DFT results

Task: estimate the vdW-DF3-opt2 result for Ta2PtSe7 (No. 12).
Answer: volume 22.0 Å³ per atom

Task: estimate the r²SCAN+rVV10 result for Na2CdSnS4 (I-42m).
Answer: volume 26.3 Å³ per atom